Computed values

A Cr_Ti center in anatase TiO₂ (charge 0, spin 1, about C2v symmetry, nucleus: Ti with 6 O at 1.94 to 1.98 Å, 3.75 Å from the atom with the most spin, mean of 2 alike) was studied in r2SCAN on HSE06 geometries (remark: not checked against measurements), where its ⁴⁷Ti QCC equals 9.21 MHz.
Co on Ti's site in tetragonal SrTiO3 (I4/mcm) (charge -2, spin 3/2, about Ci symmetry, nucleus: Ti with 6 O at 1.81 to 2.05 Å, 3.86 Å from the atom with the most spin, mean of 4 alike) was studied in r2SCAN on HSE06 geometries (remark: not checked against measurements; some of the distortion may be the host's own), where its ⁴⁷Ti QCC equals -18.4 MHz.